Simulation summary

MACE-MPA-0 (machine-learned potential) run on La₃FeBi (R3m, rhombohedral), +1% biaxial strain in the (0001) plane finished: frequency of the lowest Γ-point optical mode (negative values denote imaginary frequencies) = 25.01 cm-1
PBEsol+D3(BJ) run on GaAl₂BP₄ (Pmm2, orthorhombic), at 3 GPa finished: average volume per atom = 17.1 Å^3/atom
r²SCAN run on ZrTa₂C (Cmmm, orthorhombic) finished: distance from C to its farthest first-shell neighbor = 2.417 angstrom
rev-vdW-DF2 run on SbTeCl (P63mc) finished: frequency of the lowest Γ-point optical mode (negative values denote imaginary frequencies) = 22.86 cm-1, direction-averaged lattice contribution to the thermal conductivity at 300 K = 2.249 W/(m K), κ_lat ⊥ c at 300 K = 2.962 W/(m K), c-axis phonon thermal conductivity κ_ph at T = 300 K = 0.824 W/(m K), isotopically pure lattice thermal conductivity κ_pure at 300 K, averaged over x, y and z = 2.266 W/(m K)
PET-OMat-S+D3(BJ) (machine-learned potential) run on zinc silicon nitride (R3m, rhombohedral) finished: average volume per atom = 10.5 Å^3/atom
PBEsol run on CdGeIn₄O₈ (R3m, rhombohedral) finished: calculated VBM–CBM gap = 0.27 eV
vdW-DF3-opt2 run on Sc2ZrN2 (R-3m) finished: average volume per atom = 14.3 Å^3/atom
r²SCAN run on ScHfN (P3m1) finished: phonon-limited in-plane resistivity ρ_ab at 300 K = 44.99 μΩ·cm, c-axis electron-phonon resistivity at 300 K = 69.28 μΩ·cm, EPC constant λ = 0.676, 300 K electron mean free path = 3.424 nm
rVV10 run on InAlTe₂ (Cm, monoclinic) finished: crystal density = 5.032 g/cc, average nearest-neighbor distance = 2.812 angstrom, unit-cell parameter a = 7.011 angstrom, unit-cell edge length b = 12.47 angstrom, c-axis length = 6.944 angstrom, conventional unit cell angle β = 120.3 deg
SOGGA run on MgLiAgTiSe₄ (I4̄, tetragonal) finished: average volume per atom = 24.5 Å^3/atom
v2-sregTM run on CdHgSeTe (P6̄m2, hexagonal) (remark: doubtful: the gap is so narrow that the bands may be inverted) finished: harmonic average of the effective mass of holes over crystal directions = 0.236 m₀
PBEsol run on BaSr₂Zr₃O₉ (P4/mmm, tetragonal) finished: average electron effective mass = 0.49 m₀
HSE12 run on Ga₅As₂Sb₃ (R3̄m, rhombohedral), on the lattice of In5As2Sb3 (remark: doubtful: this method may have relaxed the cell to another structure than the given one) finished: near-Fermi-level density of states (DOS, window half-width ≈ 0.2 eV) = 0.429 states/eV per atom
rVV10 run on Nb₂O₂IBr₃ (P1, triclinic), +2% uniaxial strain along [010] (remark: without LO-TO splitting) finished: maximum zone-center phonon frequency (no LO-TO splitting) = 417 cm-1
r²SCAN run on Ba2InTaO6 (Fm-3m) finished: frequency of the lowest Γ-point optical mode (negative values denote imaginary frequencies) = 68.85 cm-1
r²SCAN run on LaLuCu₂O₂Se₂ (P4mm, tetragonal), -2.4% uniaxial strain along [100] finished: calculated direct band gap = 1.474 eV